Computed values

## CaMgSi2O6 in the amorphous state, one H2 molecule, lowest-energy site in one cell, centered 2.62 Å from the nearest atom of the pristine glass, shortest contact H–O 2.38 Å
rev-vdW-DF2 on r2SCAN+rVV10 geometries results
remark: not checked against measurements; a learned potential made the glass
solution energy E_sol (gas-phase reference, negative = bound): -0.03 eV

## zinc-blende GaP (space group F-43m), In on Ga's site, charge 0, atom: Ga with 4 P at 2.35 to 2.36 Å, 3.9 Å from the defect
r2SCAN meta-GGA results
ground-state partial charge on gallium from Bader analysis: 0.80 e
change in Ga Bader charge relative to the perfect crystal: 0.00 e

## polar o-Hf0.5Zr0.5O2 co-doped with cation-site Y (3.12%) and anion-site F (1.56%), zero pressure, single Zr16Hf15YO63F SQS realization, uniform (no nucleation or domain walls) switching via Pbcm with through-plane O displacement past the cations
r2SCAN meta-GGA results
remark: not checked against measurements
ΔEsw (switching barrier): 157.1 meV per formula unit
E_reversed − E_initial (dopants fixed in place): 0.5 meV per formula unit
half the switched polarization along c: 67.5 μC/cm2

## Co(acac)3 adsorbed on Si-terminated CoSi2(111) precovered with 2.0 acac per nm², 1.49 nm² cell, acac: acetylacetonate
optB88-vdW//rev-vdW-DF2 results
remark: the same calculation in rev-vdW-DF2 missed its lab check on clean surfaces; it binds differently on the clean surface
weakening of adsorption relative to the clean surface (positive if weaker): -0.22 eV

## the gas-phase protolysis BHBr2 + H2 → BH2Br + HBr
transition-state theory with Eckart tunneling on PBE0-D3(BJ)//ωB97X-D3(BJ) results
remark: the same calculation in ωB97M-V missed its lab check on rates
common logarithm of the high-pressure limiting rate coefficient in cm³ molecule⁻¹ s⁻¹ at 100 °C: -25.9
common logarithm of the high-pressure limiting rate coefficient in cm³ molecule⁻¹ s⁻¹ at 200 °C: -22.9
common logarithm of the high-pressure limiting rate coefficient in cm³ molecule⁻¹ s⁻¹ at 300 °C: -20.9
common logarithm of the high-pressure limiting rate coefficient in cm³ molecule⁻¹ s⁻¹ at 400 °C: -19.5

## hydrogen interstitial defect in a-Ga-Sn-O, Ga/Sn = 1/1, charge: +1, species: hydroxyl, metal neighbors of O: Ga 2.11 Å, Sn 2.11 Å, Ga 2.11 Å, H to next O: 1.96 Å
r2SCAN meta-GGA results
remark: a learned potential made the glass; this method's wavenumbers just missed their lab check
harmonic ν(O-H): 3448 cm^-1
O-H bond length: 0.980 angstrom
Bader charge of H: 0.61 e

## A-type La2O3, Hf_La–H_i pair, 0 charge state, 4-fold coordinated O site, Cs symmetry
r2SCAN meta-GGA results
⟨d(H–La)⟩ (defect H, 2 neighbors, 70-site cell, 1 k-point): 2.473 angstrom
total spin moment m_spin: 0 μ_B

## (CH3)2NNH2(ads) → N(CH3)2(ads) + NH2(ads) on Cl-covered Ru(0001), initial Cl coverage 5.9 atoms nm⁻², slab area 1.02 × 10⁻¹⁴ cm² per cell
RPBE//rev-vdW-DF2 results
remark: any barrier to entering the layer is left out
transition-state level on the energy profile, with the gas-phase reactant as zero: 0.83 eV